Simulation summary

Within r2SCAN, a Hf dopant on a Sc site in Bi1 Mg2 O6 Sc1 [R3] (substituted fraction x = 1/7) (remark: doubtful) is found to have a substitution energy of -0.3 eV.